Simulation summary

We ran DFT (LDA) on VSnS₄ (P3̄m1, trigonal) and found that its magnetic moment per atom is 0.17 μ_B/atom. We ran DFT-PBEsol on ZrTaN₂ (P3̄m1, trigonal) and found that its volumetric mass density is 10.94 g cm⁻³, its mean distance to the closest neighbouring atom is 2.236 angstrom, its a-axis lattice constant is 3.004 angstrom, its length of lattice vector c is 5.830 angstrom and its mean bond length between the Zr site and its 6 nearest neighbours is 2.328 angstrom. We ran DFT-PBE on Pd₂NiCd (Pmm2, orthorhombic) (fixed Pd₂NiZn cell) and found that its DOS within ~0.2 eV of EF is 0.880 states/eV per atom, its mean magnitude of the group velocity on the Fermi surface is 2.800 10⁵ m/s, its spin polarization ratio near the Fermi energy is -20.61 % and its highest spin moment of any atom is 0.162 μ_B. When YAlO₃ (R3̄c, rhombohedral) (ε_biax = +3% in the (0001) plane) is calculated with DFT-PBE, the strain perpendicular to the (0001) plane is -1.340 %.